Simulation summary

We ran B2GP-PLYP-D3(BJ)//ωB97X-D3(BJ) on the gas-phase dissociative ionization e⁻ + Mo(NtBu)2Br → Mo(NtBu)2⁺ + Br + 2 e⁻ (remark: not checked against measurements; spin-contaminated) and found that its thermochemical threshold energy at 0 K is 10.72 eV.